Computed values

1. RbK3Na2P2 (P3m1): r2SCAN-L calculated min. direct gap 0.566 eV
2. Ga7P3AsSb3 (R3m, No. 160): PET-MAD-S 1.6+D3(BJ) (machine-learned potential) E_f -0.3 eV atom⁻¹
3. lithium antimonide (Li3Sb) (Fm-3m, No. 225), (001)-plane biaxial strain: +2%: r2SCAN meta-GGA density ρ 3.330 g/cm^3, mean nearest-neighbour (NN) spacing 2.849 Å, shortest Sb–neighbor distance in the first coordination shell 2.849 Å, longest Sb bond length in the first coordination shell 2.849 Å, strain perpendicular to the (001) plane -1.903 % [experiment: unstrained Li3Sb (β, Fm-3m): density = 3.34 g/cm³ (X-ray density)]
4. AuNa4I2Cl (P2/m, No. 10): MACE-MPA-0+D3(BJ) (machine-learned potential) (remark: without LO-TO splitting) highest phonon wavenumber at q = 0 (without LO–TO splitting) 201 cm-1